* monoclinic MnNi3O4 (P2/m, #10): PBEsol magnetic moment 0.00 μB per atom